Calculated properties

Within MACE-MPA-0 (machine-learned potential), Fe2CoGe (F-43m) is found to have a polycrystalline longitudinal elastic wave velocity vl of 6.045 km s⁻¹, an aggregate shear-wave velocity VS of 3.043 km s⁻¹ and a Debye temperature (elastic) of 445.8 K.
Within WC, the (10-11) Ag3Te surface (P6_3/mmc) (10.6 Å slab) (remark: doubtful: it includes the strain energy of another functional's geometry) is found to have an E_surf of 0.27 J m-2.
Within GGA-PBEsol, AlAu5Pd6 (Immm) is found to have an average DOS within approximately ±0.4 eV of the Fermi level of 0.505 states/eV per atom, a shear modulus (VRH average) of 39.04 GPa, a Young's modulus (Voigt–Reuss–Hill average) of 109.4 GPa, a Poisson's ratio (Voigt–Reuss–Hill average) of 0.401, a polycrystalline longitudinal elastic wave velocity vl of 4.003 km s⁻¹ and an aggregate shear-wave velocity VS of 1.627 km s⁻¹.
Within r2SCAN+D3(BJ), the point defect V_{In}^× in InCuSrSe3 (P2_1/m) (24-atom supercell, referenced to the pure elements) is found to have a defect formation enthalpy ΔHf of 3.51 eV.
A neutral Sc-on-Te antisite in Sc6RhTe2 (P31m) (27-atom cell) was studied in r2SCAN+SOC, where its average DOS within approximately ±0.4 eV of the Fermi level equals 0.925 states/eV per atom.
Within GGA-PBEsol, the (11-20) surface of MgCd4Se2Te3 (R3m) (6.7 Å film) is found to have a valence band maximum below the vacuum level of 5.48 eV.
the (11-20) SnAlMn4C2 surface (P-6m2) (4.4 Å slab) was studied in HSE (remark: not the ground state; doubtful: it includes the strain energy of another functional's geometry), where its E_surf equals 1.43 J m-2.
The point defect V_{Se}^× (next to 4 Zn) in ordered Mg0.5Zn0.5Se (Cm) (biaxially strained by +0.8% in the (10-10) plane ({211} in cubic notation), cell of 32 atoms, elemental reference states) was studied in LAK (remark: doubtful: it includes the strain energy of another functional's geometry), where its defect formation enthalpy ΔHf equals 3.82 eV.
Within r²SCAN, the point defect C_{Se} in Zr3Se2 (I4/mmm) (C doping level: 3.85%) is found to have an a-axis length of 3.618 angstrom, a unit cell dimension c of 16.94 angstrom, a ⟨d⟩ from the doped site to its 5 NNs of 2.325 angstrom and an atomic volume change ΔΩ/Ω0 of -0.855 %.
the (010) Ti2CaN3 surface (Immm) (10.3 Å slab) was studied in r²SCAN, where its average DOS within approximately ±0.2 eV of the Fermi level equals 0.355 states/eV per atom.
the (11-20) KRb2As surface (P6_3/mmc) (14.6 Å slab) was studied in HSE, where its calculated band gap Eg equals 0.25 eV.
Within r2SCAN+rVV10, the point defect Zr_{Al}^× in Al3Cu2PdZr3 (P31m) (27-atom supercell, referenced to the pure elements) is found to have a defect formation enthalpy ΔHf of 2.20 eV.
Within r2SCAN+SOC, the (10-10) GaRuMg2 surface (P6_3/mmc) (11.2 Å slab) (remark: doubtful: it includes the strain energy of another functional's geometry) is found to have an E_surf of 1.60 J m-2.
Within MACE-MPA-0 (machine-learned potential), Ca3TeC3 (P-6m2) is found to have a volume per atom of 20.2 Å³ per atom.
The point defect Mn_{Ta} (site 2 of 3) in RhTa5 (P4/mmm) (1 out of 20) was studied in r²SCAN, where its substitution energy equals 0.33 eV.
Within GGA-PBEsol, the point defect V_{S}^× in Sn2CuSeS3 (R-3m) (supercell of 28 atoms) is found to have an average DOS within approximately ±0.4 eV of the Fermi level of 0.292 states/eV per atom.